Computed values

crystal; symmetry; method; heat of formation [eV/atom]
tetragonal V2TaN3; I4/mmm; r2SCAN; -1.13
rhombohedral AlInO3; R3m; PBEsol; -2.37